Simulation summary

## HfPt5Al in P4/mmm, Pd substituting for Pt (11-fold site), 1 in 20
HISS results
density of electronic states g(E) within roughly 0.4 eV on either side of the Fermi level: 0.220 states/eV per atom

## monoclinic Ir2Co2PtAl5 in C2/m, no. 12
HSE06 hybrid DFT results
density of electronic states g(E) within roughly 0.4 eV on either side of the Fermi level: 0.247 states/eV per atom

## rhombohedral Zr2V3Al in R-3m, no. 166, neutral vacancy on the Al sublattice (v_Al), 24-atom cell
mBEEF results
density of electronic states g(E) within roughly 0.4 eV on either side of the Fermi level: 1.591 states/eV per atom

## Pd12InSb3 in P4/mmm, Si substituting for Sb (site 1 of 2), 1 in 6
GGA-PBEsol results
density of electronic states g(E) within roughly 0.4 eV on either side of the Fermi level: 0.397 states/eV per atom

## monoclinic Ti2Nb2CN3 in C2/m, no. 12, O-on-N substitution (ON) (next to 3 Nb and 3 Ti), 16.7% O
GGA-PBEsol results
density of electronic states g(E) within roughly 0.4 eV on either side of the Fermi level: 0.388 states/eV per atom

## tetragonal YRhPt2 in P4/mmm, no. 123, neutral vacancy on the Y sublattice (VY), 32-atom cell
GGA-PBEsol results
density of electronic states g(E) within roughly 0.4 eV on either side of the Fermi level: 0.920 states/eV per atom

## enargite Cu3AsS4, Te-on-Cu substitution (TeCu) (site 2 of 2), 1 in 12
HSEsol results
density of electronic states g(E) within roughly 0.4 eV on either side of the Fermi level: 0.154 states/eV per atom

## rhombohedral Ir3Zn2 in R-3m, no. 166, Au-on-Zn substitution (AuZn), 1 in 14
GAM results
density of electronic states g(E) within roughly 0.4 eV on either side of the Fermi level: 0.808 states/eV per atom